Computed values

Compound & Symmetry & Case & Theory & Isotropic part of the surface stress tensor (positive for tension) [N/m] \\
\hline
(10-11)-oriented Ba$_{3}$Al$_{5}$ surface & P6$_{3}$/mmc, no. 194 & top layer half a plane of Ba, then Ba and Al & DFT (r2SCAN) & 0.6 \\
Heusler Co2FeGe & Fm-3m & (111) surface, ending in half a plane of Fe over Co & DFT (r2SCAN) & 1.9 \\
(001)-oriented SrNi$_{2}$Si$_{2}$ surface & Cmcm, no. 63 & top layer half a plane of Sr, then Si & DFT (r2SCAN) & 0.0 \\
TiCoPtZn & F-43m & (110) surface, ending in TiCoPtZn over TiCoPtZn & DFT (r2SCAN) & 2.7 \\
double perovskite Ca₂MnWO₆ & - & (001) slab, a half-occupied layer of Ca termination above O, O, O, MnW, O, O, O, 2 Ca and O & r2SCAN+U & 0.7 \\
(010)-oriented LaCuTeS surface & P2$_{1}$/c, no. 14 & top layer S, then Cu & DFT (r2SCAN) & 0.6 \\
(10-2)-oriented CuNb$_{3}$O$_{8}$ surface & P2$_{1}$/c, no. 14 & top layer O, then CuO & DFT (r2SCAN) & -2.3 \\
(021)-oriented C$_{6}$H$_{5}$Br$_{3}$Se surface & C2/c, no. 15 & top layer H (out of HBr), then half a plane of C$_{2}$H$_{2}$Br$_{2}$, H, C, C, Br (out of HBr) and H & r2SCAN+rVV10 & 0.0 \\
Ca2MnFeO5 & Pnma & (001) surface, ending in 2 O over O & r2SCAN+U & 1.3 \\
HgZn2S3 & Fdd2 & (100) surface, ending in S over HgZn2S & DFT (r2SCAN) & 0.2 \\
(001)-oriented LiPrGe$_{2}$ surface & Pnma, no. 62 & top layer Ge, then Pr & DFT (r2SCAN) & -0.5 \\
(010)-oriented W$_{3}$B surface & Cmcm, no. 63 & top layer B, then 2 W & DFT (r2SCAN) & 3.7 \\
(100)-oriented Ca$_{4}$Ni$_{3}$(CN)$_{2}$C surface & C2/m, no. 12 & top layer Ca, then N & DFT (r2SCAN) & -0.3 \\
AgFeV2O7 & P-1 & (010) surface, ending in O over AgFeO2, O and O & r2SCAN+U & 1.2 \\
In3AlSb4 & I-42m & (001) surface, ending in half a plane of In over 2 Sb & r2SCAN+rVV10 & 0.5 \\
(20-1)-oriented FeRh$_{2}$Se$_{4}$ surface & C2/m, no. 12 & top layer Se, then Rh, Se and Fe & DFT (r2SCAN) & 0.7 \\